DFT results

ferroelectric orthorhombic HfO2, nearest-neighbor Mg(Hf)–Ti(Hf) pair, charge -1, spin 1/2, about C1 symmetry, nucleus: Hf with 7 O at 2.02 to 2.25 Å, 2.25 Å from the atom with the most spin / HSE06 hybrid DFT (remark: this charge is never the stable one; the electron may be partly the host's own; the isotropic part lacks core polarization) / ¹⁷⁷Hf Fermi contact hyperfine interaction -15.6 MHz / dipolar ¹⁷⁷Hf hyperfine coupling constant T (A∥ = a_iso + 2T) 0.32 MHz
wurtzite ZnO (P63mc), As on O's site, net spin 0 μB at charge +3 and 1 μB at charge +2 / r2SCAN meta-GGA (remark: it has rearranged away from the named sites; the same atoms are lower as another defect; a lower electronic state was found; one charge is never the lowest (negative U); one vibration describes it poorly; from an extrapolated curve; such values missed their lab check) / Huang–Rhys factor in charge state +2, starting from the geometry of charge state +3 73
polar o-Hf0.5Zr0.5O2 with 3.12% of the cations replaced by Be and 1.56% of the O sites left vacant as compensation, (111) film at 0% biaxial strain, one quasi-random Zr16Hf15BeO63 cell, lowest unconstrained path found for polarization reversal in 32 formula units / HSE06 on r2SCAN+rVV10 geometries (remark: not checked against measurements) / switching barrier E_b 30.9 meV per formula unit
SiH3N(CH3)2* → N(CH3)2* + SiH3* step on a mixed Ni/Si-terminated NiSi(111) slab carrying 8.6 co-adsorbed CO per nm², 1.16 nm² cell / harmonic transition-state theory on optB88-vdW//rev-vdW-DF2 (remark: the same calculation in rev-vdW-DF2 missed its lab check on clean surfaces' barriers; the surface itself rearranges; the layer rearranges into a higher form than its reference, and a lower one may exist; only an estimate, as no saddle converged; may be too fast, as any rise to the separated fragments isn't counted) / lg(k_fwd/s⁻¹) at 200 °C -18.0 / lg(k_fwd/s⁻¹) at 300 °C -13.2 / lg(k_fwd/s⁻¹) at 400 °C -9.8 / log10 γ (reaction probability per gas-phase collision with the surface, no blocking by the layer, 300 °C) -24.6
monoclinic ZrO2(-111), bare, reaction InMe3 → InMe2* + Me* (dissociative adsorption), 1.33 nm² cell / rev-vdW-DF2//r2SCAN+rVV10 (remark: r2SCAN+rVV10 missed its lab check on barriers; the saddle may be that of another motion) / E(TS) − E(adsorbed reactants) 0.29 eV / TS energy relative to isolated reactants -0.89 eV / reverse barrier 0.10 eV
reaction Hf(cyclo[CCHCHCHCH])(NH)Cl* → Hf(NH)Cl* + cyclo[CCHCHCHCH]* on Hf/N-terminated HfN(100) / harmonic transition-state theory on r2SCAN+rVV10//rev-vdW-DF2 (remark: the same calculation in rev-vdW-DF2 missed its lab check on barriers; the saddle has no imaginary mode on a rigid slab; a much lower path may exist; DFT didn't follow the whole path) / lg(k_fwd/s⁻¹) at 200 °C -11.9 / lg(k_fwd/s⁻¹) at 300 °C -7.4 / lg(k_fwd/s⁻¹) at 400 °C -4.3 / log10 k_b (s⁻¹ per site, unit coverages) at 300 °C 0.8
the reaction Ta(CH3)Cl2* → TaCl2* + CH3* on N-terminated ε-TaN(10-11) / RPBE//rev-vdW-DF2 (remark: this method puts whole depositions too far uphill) / energy of reaction with all species adsorbed separately -0.29 eV
I adatom on CsCl-type RuSi(110) with a mixed Ru/Si termination and a preadsorbed Cl coverage of 7.2 nm⁻², 0.97 nm² cell / rev-vdW-DF2 (remark: this method missed its lab check on clean surfaces; the layer rearranges into a higher form than its reference, and a lower one may exist) / adsorption energy (negative values indicate binding) -2.19 eV / adsorption energy relative to that on the clean surface (positive = destabilized) 0.54 eV
low-density amorphous InGaZnO4 (5.53 g/cm³), In atom (bonded to 5 O; 3.81 Å from the defect) at an O vacancy (charge 0; the missing O was bonded to 2 In and 2 Ga; nearest metals Ga at 1.8 Å, In at 1.9 Å, Ga at 2.4 Å, In at 2.6 Å and Ga at 3.4 Å) / HSE06 on r2SCAN geometries (remark: such values missed their lab check, which had only other elements; a learned potential made the glass) / ¹¹⁵In NMR quadrupolar coupling parameter C_Q -238 MHz
bare W(211) surface, recoil ejection of W from the surface, kick along the outward normal to the W atom, which has 8 W-W bonds to the surface and is outermost, 0.98 nm² cell at 0 K / r2SCAN molecular dynamics (remark: this method missed its lab check on differences between elements' cohesive energies; the free atom's calculated spin isn't the real one's; from the kinematics of one elastic head-on hit from behind, so not a sputtering threshold) / minimum incident He ion energy to reach the recoil threshold 124 eV / minimum incident Ne ion energy to reach the recoil threshold 28.9 eV / minimum incident Ar ion energy to reach the recoil threshold 17.6 eV / minimum incident Kr ion energy to reach the recoil threshold 12.0 eV / minimum incident Xe ion energy to reach the recoil threshold 10.6 eV / electron energy E_e required to produce the threshold recoil in a head-on elastic collision 559 keV
Ru on N's site in free-standing monolayer h-BN / r2SCAN+rVV10 / charge state with the lowest formation energy at midgap E_F 0.00 e
β-Si3N4(0001) with 6.0 OH and 6.0 NH per nm², after replacing 6.0 OH per nm² by Br, reaction OH(surface) + HBr(g) → Br(surface) + H2O(g), 1.50 nm² cell / HSE06//r2SCAN+rVV10 (remark: not checked against measurements; the starting surface has a lower form) / coverage-averaged reaction energy, 0 → this coverage 0.37 eV / interval-averaged reaction energy (coverage from 4.0/nm² to the current coverage) 0.38 eV
amorphous GaZnO_x (Ga/Zn = 5/1), O atom (bonded to 3 Ga; 3.03 Å from the defect) at an O vacancy (charge 0; the missing O was bonded to 3 Ga; nearest metals Ga at 1.4 Å, Ga at 1.6 Å, Ga at 2.6 Å, Ga at 3.3 Å and Ga at 3.3 Å) / LAK on r2SCAN geometries (remark: such values missed their lab check; a learned potential made the glass; includes a lasting rearrangement of the glass) / ¹⁷O C_Q 2.62 MHz
CoH(PF3)4 on the Si-terminated (111) surface of CoSi2 precovered with 6.1 Co/nm², 1.49 nm² cell / rev-vdW-DF2 (remark: an adsorbed state may be short-lived) / Bader charge on the adsorbate (net) -0.34 e / work function shift upon adsorption 0.00 eV / harmonic ν_max of the adsorbate 1414 1/cm
β-Ga2O3 (C2/m), nearest-neighbor Fe(Ga)–Zn(Ga) pair, charge +1, spin 3/2, on the Ga site with 4 O at a mean 1.84 Å and the Ga site with 6 O at a mean 2.00 Å, about C1 symmetry, nucleus: O with 1 Fe at 1.90 Å and 3 Ga at 1.92 to 2.17 Å, 1.9 Å from the atom with the most spin / r2SCAN on HSE06 geometries (remark: the ground state is unsure; in a test radical the isotropic part was over 25% off the all-electron value) / a_iso(¹⁷O) -1.73 MHz / anisotropic part b of the ¹⁷O hyperfine interaction (A∥ = a_iso + 2b) 2.99 MHz
amorphous InZnO_x (In/Zn = 1/1), In atom (bonded to 6 O; to 5 O without the defect; 2.49 Å from the defect) at interstitial H (charge -1; as a hydroxyl; nearest metals Zn at 2.3 Å, In at 2.5 Å, Zn at 2.5 Å, Zn at 2.7 Å and In at 3.0 Å) / r2SCAN meta-GGA (remark: not checked against measurements; a learned potential made the glass; it may ionize in a larger cell; metals trap two of the electrons, and in HSE06 such forms are almost never as stable as charge +1; includes a lasting rearrangement of the glass; without the cell's charged background, about 0.2 eV higher per unit of positive charge; with the core hole its sign may differ) / In 1s binding energy shift without final-state effects, relative to the In average in the defect-free film 0.11 eV / initial-state chemical shift of the In 1s XPS binding energy from the same atom's defect-free value -0.05 eV
parallel CdI2-type ZnBr2-on-HfSe2 bilayer, AbC AbC stacked, sites lettered from the bottom, anions in capitals, strained to a common lattice / optB86b-vdW (remark: not checked against measurements; sensitive to the choice of valence shells) / vertical distance between the nearest atomic planes of adjacent layers 3.148 Å
OH-terminated α-cristobalite SiO2(101) bearing 4.9 single Si–OH groups per square nanometer, C atom (in C5H7NiO2; bonded to H and 2 C) of the adsorbed product of the step O-H* + Ni(acac)2 → O-Ni(acac)* + Hacac, coverage 0.61 per nm² / r2SCAN on r2SCAN+rVV10 geometries (remark: the product may have lower forms) / Bader atomic charge q(C) in the electronic ground state 0.15 e / final-state partial charge on C from Bader analysis, including the charge of the core hole -1.24 e / core-hole-induced increase in the adsorbate's Bader electron count (overestimates CT) 0.14
the aqueous cleavage of the Ti-O bond of Ti(OH)2F-OTi(OH)3 (a cluster model of TiO2) by H3PO4, 3 further explicit waters, etchant at 1 mol/L, a path on which the metal first binds the new group / ωB97M-V/SMD//B3LYP-D4 (remark: this method missed its lab check; the vibrations don't confirm a saddle; includes the metal's uptake of water; the metal may hold too few waters; forms with a further bridge, which can be much lower, were left out) / electronic energy of TS3 (Ti-O bond cleavage) relative to the separated reactants -99.1 kJ/mol
BH3* dissociation to BH2* + H* on I/Mo(110) with 6.2 I atoms/nm², 1.12 nm² cell / harmonic transition-state theory on optB88-vdW//rev-vdW-DF2 (remark: the same calculation in rev-vdW-DF2 missed its lab check on clean surfaces' barriers; any barrier to entering the layer is left out) / log10 γ (reaction probability per gas-phase collision with the surface, no blocking by the layer, 300 °C) 0.0
TaB2 (P6/mmm), Mn migration by the vacancy mechanism, on Ta's site, paired with a vacancy of Ta / r2SCAN meta-GGA / Bader atomic charge of manganese in the transition-state configuration 0.67 e / transition-state manganese magnetic moment 2.57 μ_B / defect relaxation volume in the saddle-point configuration 1.0 Å^3 / minimum Mn-B distance at the transition state 2.15 Å / minimum Mn-Ta distance at the transition state 2.51 Å
c-Si, nearest-neighbor As(Si)–Pt(Si) pair, in its lowest form at each charge / r2SCAN meta-GGA (remark: the spin is unsure) / ΔV_rel (q = -1, E_F = E_V) 0.6 Å^3 / defect relaxation volume in charge state -1 at E_F = E_CBM 3.4 Å^3 / min. slope of formation energy vs. (001) biaxial tensile strain across orientational variants of the defect, q = -1, E_F = VBM -106 meV/% / largest (most positive) strain derivative of the formation energy among defect orientations, (001) biaxial tension, charge state -1, Fermi level at the valence band maximum 47 meV/% / dE_f/dε for uniaxial stress ∥ [110] (ε > 0 in tension, q = -1, E_F = E_VBM, min. over orientations) -63 meV/% / strain coefficient of the formation energy (tension positive) for uniaxial loading along [110] with free lateral relaxation, most positive over orientations, charge -1, Fermi level at E_V 74 meV/%
Rh (Fm-3m), triangular 15-atom Rh island on the (111) surface, unreconstructed, one layer high on the crystal's own sites, 6×6 cell, bounded by A steps (square microfacets) / GGA-PBEsol / energy lowering due to structural relaxation 0.70 eV / avg. in-island bond length ⟨d⟩ 2.613 Å / avg. height w.r.t. the clean terrace level 2.10 Å
single arsenic vacancy near the interface of fully strained Al0.25Ga0.75As on (001)-oriented GaAs, 9.2 Å into the GaAs from interface 1, at a site bonded to 4 Ga / HSE06 hybrid DFT (remark: one site in one model; a metastable level; the defect moves or rebonds away from this site; not converged with the cell's size; this method missed its lab check; includes rebonding) / vertical trap level above E_V of GaAs, charge state -1 → -2 1.60 eV / E_rel (q: -1 → -2, after the vertical transition) 0.42 eV / vertical trap level above E_V of GaAs, charge state -2 → -1 0.39 eV / E_rel (q: -2 → -1, after the vertical transition) 0.79 eV / ΔQ (-1/-2) 18.9 amu^½ Å